Relaxed structures from a DFT study of HCOO adsorbed on Rh(211) precovered with 1.7 (MeCp) per nm²

They can include metastable forms and reference structures, such as a clean host or a free molecule. Learned potentials proposed many of the starting structures, and made any amorphous part.

A slab (C19H22O2Rh120), relaxed in rev-vdW-DF2 with the first 60 atoms held:
163
Lattice="13.4753 0 0 -2.6951 13.2031 0 0 0 25" pbc="T T F"
Rh 6.738 0 6
Rh -0.27 1.32 6
Rh 6.199 2.641 6
Rh -0.808 3.961 6
Rh 5.66 5.281 6
Rh -1.347 6.601 6
Rh 5.121 7.922 6
Rh -1.887 9.242 6
Rh 4.582 10.562 6
Rh -2.426 11.883 6
Rh 2.156 0.44 6.778
Rh 8.624 1.76 6.778
Rh 1.617 3.081 6.778
Rh 8.085 4.401 6.778
Rh 1.078 5.721 6.778
Rh 7.546 7.042 6.778
Rh 0.539 8.362 6.778
Rh 7.007 9.682 6.778
Rh 0 11.002 6.778
Rh 6.468 12.323 6.778
Rh 11.05 0.88 7.556
Rh 4.043 2.2 7.556
Rh 10.511 3.521 7.556
Rh 3.504 4.841 7.556
Rh 9.972 6.161 7.556
Rh 2.965 7.482 7.556
Rh 9.433 8.802 7.556
Rh 2.426 10.122 7.556
Rh 8.894 11.443 7.556
Rh 1.887 12.763 7.556
Rh 0 0 8.334
Rh 6.468 1.32 8.334
Rh -0.539 2.641 8.334
Rh 5.929 3.961 8.334
Rh -1.078 5.281 8.334
Rh 5.39 6.601 8.334
Rh -1.617 7.922 8.334
Rh 4.851 9.242 8.334
Rh -2.156 10.562 8.334
Rh 4.312 11.883 8.334
Rh 8.894 0.44 9.112
Rh 1.887 1.76 9.112
Rh 8.355 3.081 9.112
Rh 1.347 4.401 9.112
Rh 7.816 5.721 9.112
Rh 0.808 7.042 9.112
Rh 7.277 8.362 9.112
Rh 0.27 9.682 9.112
Rh 6.738 11.002 9.112
Rh -0.269 12.323 9.112
Rh 4.312 0.88 9.89
Rh 10.78 2.2 9.89
Rh 3.773 3.521 9.89
Rh 10.241 4.841 9.89
Rh 3.234 6.161 9.89
Rh 9.702 7.482 9.89
Rh 2.695 8.802 9.89
Rh 9.163 10.122 9.89
Rh 2.156 11.443 9.89
Rh 8.624 12.763 9.89
Rh 13.193 1.317 10.655
Rh 6.183 2.637 10.662
Rh 12.648 3.957 10.661
Rh 5.642 5.277 10.656
Rh 12.111 6.6 10.665
Rh 5.103 7.918 10.659
Rh 11.574 9.239 10.66
Rh 4.567 10.565 10.661
Rh 11.034 11.877 10.663
Rh 4.027 13.199 10.66
Rh 2.139 0.426 11.398
Rh 8.601 1.747 11.436
Rh 1.597 3.072 11.393
Rh 8.061 4.399 11.429
Rh 1.061 5.724 11.39
Rh 7.525 7.021 11.416
Rh 0.522 8.371 11.411
Rh 6.988 9.678 11.394
Rh -0.02 10.987 11.419
Rh 6.451 12.342 11.421
Rh 11.048 0.884 12.181
Rh 4.042 2.191 12.215
Rh 10.509 3.526 12.209
Rh 3.505 4.824 12.208
Rh 9.973 6.157 12.189
Rh 2.965 7.495 12.198
Rh 9.44 8.793 12.192
Rh 2.424 10.13 12.189
Rh 8.893 11.459 12.191
Rh 1.887 12.766 12.224
Rh 13.469 0.017 13.036
Rh 6.465 1.313 13.019
Rh -0.536 2.643 13.034
Rh 5.927 3.97 13.023
Rh 12.396 5.277 13.033
Rh 5.382 6.604 13.03
Rh -1.611 7.919 13.03
Rh 4.84 9.245 13.023
Rh 11.316 10.563 13.04
Rh 4.314 11.881 13.02
Rh 1.857 1.765 13.692
Rh 8.333 3.075 13.673
Rh 1.323 4.394 13.69
Rh 0.788 7.008 13.675
Rh 7.242 8.377 13.675
Rh 6.714 10.967 13.666
Rh -0.306 12.342 13.678
Rh 7.75 5.729 13.848
Rh 0.213 9.661 13.829
Rh 8.841 0.416 13.906
Rh 10.782 2.182 14.436
Rh 3.173 6.136 14.407
Rh 9.107 10.108 14.397
Rh 4.268 0.875 14.452
Rh 3.723 3.532 14.458
Rh 10.168 4.836 14.466
Rh 9.638 7.501 14.46
Rh 2.628 8.768 14.469
Rh 2.087 11.435 14.453
Rh 8.582 12.713 14.472
C 8.783 1.081 16.04
C 7.87 5.827 16.024
C 0.371 9.691 15.991
C 6.133 12.854 15.991
H 5.266 12.202 16.104
H 7.868 1.655 16.198
C 10.138 1.586 16.35
H 6.104 4.597 16.316
C 8.94 4.822 16.255
H 5.773 6.337 16.256
C 8.536 7.137 16.27
C 1.461 8.731 16.287
H -0.664 9.464 16.274
C 0.947 11.028 16.255
C 7.511 12.434 16.317
C 11.004 0.41 16.535
O 4.321 1.083 16.536
O 3.851 3.308 16.536
H 0.345 11.897 16.526
H 8.684 3.809 16.565
C 10.179 5.484 16.553
C 6.497 5.582 16.604
C 9.927 6.925 16.557
H 1.269 7.703 16.6
H 7.963 8.012 16.583
C 2.671 9.453 16.582
C 2.342 10.884 16.552
H 7.736 11.456 16.749
H 12.939 1.28 16.927
H 4.808 9.341 16.865
H 10.286 2.47 16.98
H 11.05 5.031 17.029
H 10.596 7.648 17.025
H 2.954 11.647 17.038
C 4.093 2.199 17.092
H 3.944 7.823 17.202
H 10.167 12.726 17.182
C 12.3 0.461 17.288
C 3.882 8.917 17.287
H 6.541 5.629 17.71
H 4.114 2.203 18.2
H 12.107 0.628 18.364
H 3.85 9.181 18.36

A slab (C19H22O2Rh120), relaxed in rev-vdW-DF2 with the first 60 atoms held:
163
Lattice="13.4753 0 0 -2.6951 13.2031 0 0 0 25" pbc="T T F"
Rh 6.738 0 6
Rh -0.27 1.32 6
Rh 6.199 2.641 6
Rh -0.808 3.961 6
Rh 5.66 5.281 6
Rh -1.347 6.601 6
Rh 5.121 7.922 6
Rh -1.887 9.242 6
Rh 4.582 10.562 6
Rh -2.426 11.883 6
Rh 2.156 0.44 6.778
Rh 8.624 1.76 6.778
Rh 1.617 3.081 6.778
Rh 8.085 4.401 6.778
Rh 1.078 5.721 6.778
Rh 7.546 7.042 6.778
Rh 0.539 8.362 6.778
Rh 7.007 9.682 6.778
Rh 0 11.002 6.778
Rh 6.468 12.323 6.778
Rh 11.05 0.88 7.556
Rh 4.043 2.2 7.556
Rh 10.511 3.521 7.556
Rh 3.504 4.841 7.556
Rh 9.972 6.161 7.556
Rh 2.965 7.482 7.556
Rh 9.433 8.802 7.556
Rh 2.426 10.122 7.556
Rh 8.894 11.443 7.556
Rh 1.887 12.763 7.556
Rh 0 0 8.334
Rh 6.468 1.32 8.334
Rh -0.539 2.641 8.334
Rh 5.929 3.961 8.334
Rh -1.078 5.281 8.334
Rh 5.39 6.601 8.334
Rh -1.617 7.922 8.334
Rh 4.851 9.242 8.334
Rh -2.156 10.562 8.334
Rh 4.312 11.883 8.334
Rh 8.894 0.44 9.112
Rh 1.887 1.76 9.112
Rh 8.355 3.081 9.112
Rh 1.347 4.401 9.112
Rh 7.816 5.721 9.112
Rh 0.808 7.042 9.112
Rh 7.277 8.362 9.112
Rh 0.27 9.682 9.112
Rh 6.738 11.002 9.112
Rh -0.269 12.323 9.112
Rh 4.312 0.88 9.89
Rh 10.78 2.2 9.89
Rh 3.773 3.521 9.89
Rh 10.241 4.841 9.89
Rh 3.234 6.161 9.89
Rh 9.702 7.482 9.89
Rh 2.695 8.802 9.89
Rh 9.163 10.122 9.89
Rh 2.156 11.443 9.89
Rh 8.624 12.763 9.89
Rh 13.187 1.316 10.661
Rh 6.183 2.635 10.653
Rh 12.649 3.956 10.658
Rh 5.638 5.277 10.655
Rh 12.108 6.601 10.663
Rh 5.102 7.925 10.661
Rh 11.574 9.241 10.661
Rh 4.569 10.562 10.661
Rh 11.041 11.877 10.661
Rh 4.027 13.197 10.668
Rh 2.137 0.427 11.4
Rh 8.602 1.756 11.424
Rh 1.601 3.072 11.387
Rh 8.062 4.382 11.415
Rh 1.059 5.725 11.39
Rh 7.516 7.038 11.399
Rh 0.511 8.369 11.419
Rh 6.99 9.702 11.421
Rh -0.012 10.989 11.418
Rh 6.458 12.312 11.426
Rh 11.051 0.886 12.211
Rh 4.042 2.191 12.212
Rh 10.512 3.515 12.186
Rh 3.501 4.828 12.206
Rh 9.978 6.15 12.192
Rh 2.962 7.501 12.2
Rh 9.431 8.818 12.192
Rh 2.421 10.127 12.189
Rh 8.898 11.447 12.186
Rh 1.891 12.766 12.226
Rh 0.001 0.011 13.034
Rh 6.47 1.324 13.021
Rh -0.536 2.644 13.043
Rh 5.924 3.962 13.017
Rh 12.398 5.269 13.029
Rh 5.373 6.604 13.026
Rh 11.849 7.924 13.042
Rh 4.844 9.248 13.022
Rh -2.156 10.573 13.038
Rh 4.315 11.875 13.024
Rh 8.871 0.43 13.668
Rh 1.861 1.769 13.694
Rh 1.326 4.394 13.686
Rh 7.779 5.739 13.674
Rh 0.785 7.009 13.671
Rh 7.25 8.327 13.668
Rh -0.299 12.343 13.68
Rh 8.288 3.089 13.823
Rh 0.211 9.662 13.834
Rh 6.685 10.978 13.902
Rh 3.178 6.137 14.406
Rh 9.646 7.466 14.396
Rh 8.623 12.745 14.438
Rh 4.273 0.881 14.451
Rh 10.703 2.195 14.468
Rh 3.731 3.537 14.458
Rh 10.168 4.849 14.46
Rh 2.625 8.765 14.489
Rh 9.122 10.073 14.476
Rh 2.095 11.431 14.452
C 8.4 3.191 15.979
C 0.387 9.716 15.998
C 6.672 10.204 15.988
C 6.617 11.634 16.034
H 5.811 9.543 16.096
C 9.437 2.174 16.248
H 5.699 12.205 16.188
H 7.356 3.013 16.262
C 9.046 4.493 16.271
H 0.378 6.864 16.291
C 1.462 8.737 16.322
H -0.648 9.494 16.289
C 8.052 9.795 16.32
C 0.965 11.053 16.258
C 7.967 12.15 16.347
O 4.377 1.105 16.53
H 9.177 1.157 16.535
O 3.965 3.343 16.526
C 8.84 10.979 16.538
H 0.366 11.925 16.524
C 10.674 2.833 16.557
C 10.435 4.282 16.581
H 8.474 5.373 16.573
C 2.669 9.477 16.579
C 2.361 10.906 16.558
H 8.28 8.819 16.755
C 1.136 7.389 16.9
H 10.785 11.836 16.917
H 12.391 5.087 16.968
H 2.024 6.742 16.969
H 2.984 11.673 17.021
H 8.105 13.035 16.979
C 4.204 2.233 17.083
H 11.535 2.378 17.051
H 11.075 6.278 17.108
H 3.549 9.063 17.077
H 10.673 10.089 17.244
C 11.351 5.23 17.296
C 10.128 11.042 17.304
H 0.719 7.51 17.918
H 4.275 2.248 18.189
H 11.314 5.051 18.387
H 9.928 11.256 18.37

A slab (C19H22O2Rh120), relaxed in rev-vdW-DF2 with the first 60 atoms held:
163
Lattice="13.4753 0 0 -2.6951 13.2031 0 0 0 25" pbc="T T F"
Rh 6.738 0 6
Rh -0.27 1.32 6
Rh 6.199 2.641 6
Rh -0.808 3.961 6
Rh 5.66 5.281 6
Rh -1.347 6.601 6
Rh 5.121 7.922 6
Rh -1.887 9.242 6
Rh 4.582 10.562 6
Rh -2.426 11.883 6
Rh 2.156 0.44 6.778
Rh 8.624 1.76 6.778
Rh 1.617 3.081 6.778
Rh 8.085 4.401 6.778
Rh 1.078 5.721 6.778
Rh 7.546 7.042 6.778
Rh 0.539 8.362 6.778
Rh 7.007 9.682 6.778
Rh 0 11.002 6.778
Rh 6.468 12.323 6.778
Rh 11.05 0.88 7.556
Rh 4.043 2.2 7.556
Rh 10.511 3.521 7.556
Rh 3.504 4.841 7.556
Rh 9.972 6.161 7.556
Rh 2.965 7.482 7.556
Rh 9.433 8.802 7.556
Rh 2.426 10.122 7.556
Rh 8.894 11.443 7.556
Rh 1.887 12.763 7.556
Rh 0 0 8.334
Rh 6.468 1.32 8.334
Rh -0.539 2.641 8.334
Rh 5.929 3.961 8.334
Rh -1.078 5.281 8.334
Rh 5.39 6.601 8.334
Rh -1.617 7.922 8.334
Rh 4.851 9.242 8.334
Rh -2.156 10.562 8.334
Rh 4.312 11.883 8.334
Rh 8.894 0.44 9.112
Rh 1.887 1.76 9.112
Rh 8.355 3.081 9.112
Rh 1.347 4.401 9.112
Rh 7.816 5.721 9.112
Rh 0.808 7.042 9.112
Rh 7.277 8.362 9.112
Rh 0.27 9.682 9.112
Rh 6.738 11.002 9.112
Rh -0.269 12.323 9.112
Rh 4.312 0.88 9.89
Rh 10.78 2.2 9.89
Rh 3.773 3.521 9.89
Rh 10.241 4.841 9.89
Rh 3.234 6.161 9.89
Rh 9.702 7.482 9.89
Rh 2.695 8.802 9.89
Rh 9.163 10.122 9.89
Rh 2.156 11.443 9.89
Rh 8.624 12.763 9.89
Rh 13.193 1.316 10.654
Rh 6.183 2.637 10.662
Rh 12.648 3.957 10.66
Rh 5.642 5.277 10.656
Rh 12.11 6.6 10.664
Rh 5.103 7.918 10.66
Rh 11.573 9.24 10.659
Rh 4.566 10.564 10.663
Rh 11.033 11.878 10.662
Rh 4.026 13.199 10.66
Rh 2.14 0.426 11.398
Rh 8.601 1.746 11.436
Rh 1.597 3.072 11.392
Rh 8.06 4.399 11.429
Rh 1.061 5.724 11.388
Rh 7.524 7.021 11.416
Rh 0.521 8.37 11.41
Rh 6.987 9.678 11.395
Rh -0.02 10.988 11.419
Rh 6.451 12.341 11.42
Rh 11.048 0.885 12.181
Rh 4.042 2.191 12.215
Rh 10.509 3.526 12.209
Rh 3.504 4.826 12.208
Rh 9.972 6.157 12.189
Rh 2.966 7.5 12.2
Rh 9.439 8.793 12.192
Rh 2.422 10.128 12.19
Rh 8.893 11.459 12.191
Rh 1.888 12.766 12.223
Rh -0.005 0.017 13.035
Rh 6.466 1.312 13.019
Rh -0.535 2.643 13.034
Rh 5.927 3.969 13.023
Rh 12.394 5.276 13.032
Rh 5.382 6.604 13.029
Rh -1.614 7.918 13.029
Rh 4.838 9.245 13.029
Rh 11.315 10.564 13.039
Rh 4.314 11.881 13.019
Rh 1.857 1.765 13.692
Rh 8.332 3.074 13.673
Rh 1.324 4.395 13.686
Rh 0.787 7.009 13.667
Rh 7.242 8.378 13.675
Rh 6.715 10.967 13.666
Rh -0.305 12.341 13.677
Rh 7.749 5.73 13.847
Rh 0.21 9.659 13.826
Rh 8.842 0.413 13.908
Rh 10.778 2.183 14.437
Rh 3.176 6.137 14.408
Rh 9.108 10.108 14.396
Rh 4.27 0.875 14.451
Rh 3.722 3.532 14.458
Rh 10.166 4.836 14.467
Rh 9.637 7.501 14.461
Rh 2.62 8.763 14.49
Rh 2.086 11.43 14.452
Rh 8.589 12.715 14.468
C 8.776 1.056 16.039
C 7.861 5.83 16.022
C 0.359 9.704 15.988
C 6.152 12.83 15.994
H 5.298 12.16 16.106
H 7.852 1.614 16.202
C 0.933 11.043 16.248
C 10.123 1.586 16.347
H 6.088 4.61 16.307
C 8.928 4.822 16.252
H 5.766 6.352 16.268
H 0.337 6.856 16.294
C 8.531 7.138 16.269
C 1.434 8.727 16.316
H -0.678 9.484 16.272
C 7.538 12.436 16.32
C 11.01 0.426 16.531
O 4.322 1.085 16.535
O 3.839 3.308 16.537
H 0.33 11.913 16.51
H 8.668 3.808 16.558
C 10.168 5.48 16.555
C 6.487 5.589 16.603
C 9.92 6.922 16.559
H 7.959 8.015 16.581
C 2.638 9.47 16.581
C 2.327 10.899 16.559
H 7.78 11.464 16.756
H 12.928 1.338 16.918
C 1.105 7.378 16.892
H 10.254 2.472 16.977
H 11.035 5.023 17.036
H 1.989 6.725 16.953
H 10.59 7.642 17.03
H 2.94 11.665 17.035
C 4.087 2.199 17.092
H 3.523 9.059 17.072
H 10.196 12.781 17.164
C 12.309 0.503 17.279
H 6.537 5.623 17.71
H 0.703 7.503 17.916
H 4.107 2.203 18.201
H 12.118 0.659 18.356

A slab (C19H22O2Rh120), relaxed in rev-vdW-DF2 with the first 60 atoms held:
163
Lattice="13.4753 0 0 -2.6951 13.2031 0 0 0 25" pbc="T T F"
Rh 6.738 0 6
Rh -0.27 1.32 6
Rh 6.199 2.641 6
Rh -0.808 3.961 6
Rh 5.66 5.281 6
Rh -1.347 6.601 6
Rh 5.121 7.922 6
Rh -1.887 9.242 6
Rh 4.582 10.562 6
Rh -2.426 11.883 6
Rh 2.156 0.44 6.778
Rh 8.624 1.76 6.778
Rh 1.617 3.081 6.778
Rh 8.085 4.401 6.778
Rh 1.078 5.721 6.778
Rh 7.546 7.042 6.778
Rh 0.539 8.362 6.778
Rh 7.007 9.682 6.778
Rh 0 11.002 6.778
Rh 6.468 12.323 6.778
Rh 11.05 0.88 7.556
Rh 4.043 2.2 7.556
Rh 10.511 3.521 7.556
Rh 3.504 4.841 7.556
Rh 9.972 6.161 7.556
Rh 2.965 7.482 7.556
Rh 9.433 8.802 7.556
Rh 2.426 10.122 7.556
Rh 8.894 11.443 7.556
Rh 1.887 12.763 7.556
Rh 0 0 8.334
Rh 6.468 1.32 8.334
Rh -0.539 2.641 8.334
Rh 5.929 3.961 8.334
Rh -1.078 5.281 8.334
Rh 5.39 6.601 8.334
Rh -1.617 7.922 8.334
Rh 4.851 9.242 8.334
Rh -2.156 10.562 8.334
Rh 4.312 11.883 8.334
Rh 8.894 0.44 9.112
Rh 1.887 1.76 9.112
Rh 8.355 3.081 9.112
Rh 1.347 4.401 9.112
Rh 7.816 5.721 9.112
Rh 0.808 7.042 9.112
Rh 7.277 8.362 9.112
Rh 0.27 9.682 9.112
Rh 6.738 11.002 9.112
Rh -0.269 12.323 9.112
Rh 4.312 0.88 9.89
Rh 10.78 2.2 9.89
Rh 3.773 3.521 9.89
Rh 10.241 4.841 9.89
Rh 3.234 6.161 9.89
Rh 9.702 7.482 9.89
Rh 2.695 8.802 9.89
Rh 9.163 10.122 9.89
Rh 2.156 11.443 9.89
Rh 8.624 12.763 9.89
Rh 13.186 1.316 10.656
Rh 6.178 2.642 10.654
Rh 12.646 3.959 10.658
Rh 5.64 5.283 10.655
Rh 12.116 6.603 10.66
Rh 5.105 7.922 10.67
Rh 11.574 9.24 10.665
Rh 4.571 10.558 10.662
Rh 11.036 11.876 10.664
Rh 4.023 13.194 10.66
Rh 2.14 0.428 11.394
Rh 8.595 1.755 11.398
Rh 1.591 3.071 11.392
Rh 8.053 4.42 11.427
Rh 1.058 5.724 11.393
Rh 7.522 7.029 11.435
Rh 0.518 8.371 11.417
Rh 6.996 9.681 11.421
Rh -0.011 10.989 11.413
Rh 6.458 12.305 11.406
Rh 11.055 0.872 12.191
Rh 4.037 2.193 12.211
Rh 10.505 3.542 12.191
Rh 3.499 4.829 12.205
Rh 9.97 6.164 12.18
Rh 2.967 7.501 12.203
Rh 9.434 8.805 12.216
Rh 2.425 10.126 12.191
Rh 8.899 11.439 12.19
Rh 1.887 12.766 12.224
Rh 0.004 0.007 13.031
Rh 6.459 1.317 13.014
Rh -0.54 2.644 13.042
Rh 5.921 3.964 13.01
Rh 12.389 5.281 13.037
Rh 5.377 6.601 13.029
Rh -1.618 7.923 13.031
Rh 4.848 9.256 13.036
Rh -2.155 10.567 13.039
Rh 4.316 11.884 13.027
Rh 8.86 0.458 13.671
Rh 1.858 1.768 13.692
Rh 8.327 3.049 13.661
Rh 1.325 4.393 13.687
Rh 0.787 7.01 13.671
Rh 7.249 8.355 13.671
Rh -0.302 12.342 13.676
Rh 0.213 9.663 13.831
Rh 6.67 11.016 13.833
Rh 7.76 5.696 13.902
Rh 4.266 0.878 14.449
Rh 10.726 2.186 14.393
Rh 3.176 6.136 14.408
Rh 9.703 7.466 14.438
Rh 3.734 3.538 14.457
Rh 10.198 4.788 14.483
Rh 2.623 8.765 14.492
Rh 9.086 10.117 14.47
Rh 2.09 11.431 14.452
Rh 8.558 12.774 14.457
C 7.76 4.947 15.993
C 7.681 6.375 16.03
C 0.37 9.712 15.994
C 6.806 11.137 15.991
H 6.903 4.282 16.126
H 6.752 6.928 16.181
C 9.146 4.543 16.343
H 0.337 6.863 16.298
C 9.021 6.916 16.344
C 1.442 8.729 16.32
H -0.667 9.493 16.279
C 7.833 10.11 16.255
C 0.951 11.047 16.254
H 5.762 10.968 16.281
C 7.467 12.432 16.28
O 4.353 1.101 16.53
O 4.027 3.353 16.521
C 9.903 5.759 16.509
H 7.562 9.097 16.547
H 0.353 11.921 16.518
H 9.603 0.113 16.593
H 8.929 2.408 16.592
C 2.65 9.467 16.582
C 9.08 10.756 16.555
C 2.345 10.897 16.558
C 8.859 12.209 16.575
C 1.108 7.382 16.896
H -2.654 13.046 16.875
H 10.863 5.815 17.024
H 1.99 6.725 16.954
H 9.15 7.806 16.967
H 2.97 11.663 17.019
H 12.19 0.998 17.114
C 4.229 2.235 17.079
C 9.419 3.264 17.087
H 3.532 9.053 17.075
H 9.935 10.293 17.053
H 10.5 3.061 17.156
C 9.797 13.155 17.264
H 0.708 7.507 17.92
H 9.023 3.326 18.118
H 4.31 2.252 18.185
H 9.822 12.949 18.35
